First-principles data

compound	space group	system	theory	remark	result
ZrO₂	P4₂/nmc	interstitial nickel (Niᵢ)	hybrid DFT (HSE06)	-	distance between Ni and its nearest neighbor O in the +4 charge state 1.82 angstrom; distance between Ni and its nearest neighbor O in the +3 charge state 1.82 angstrom; distance between Ni and its nearest neighbor O in the +2 charge state 1.99 angstrom; distance between Ni and its nearest neighbor O in the +1 charge state 2.00 angstrom; distance between Ni and its nearest neighbor O in the 0 charge state 1.99 angstrom
cubic perovskite TiSrO₃	-	interstitial nickel (Niᵢ)	hybrid DFT (HSE06)	-	distance between Ni and its nearest neighbor O in the +4 charge state 1.75 angstrom; distance between Ni and its nearest neighbor O in the +3 charge state 1.75 angstrom; distance between Ni and its nearest neighbor O in the +2 charge state 1.85 angstrom; distance between Ni and its nearest neighbor O in the +1 charge state 2.00 angstrom
rutile TiO₂	P4₂/mnm	substitutional nickel on the titanium site (NiTi)	hybrid DFT (HSE06)	this charge state isn't settled	distance between Ni and its nearest neighbor O in the -4 charge state 2.03 angstrom; Ni displacement from the ideal lattice site, charge state -4 0.00 angstrom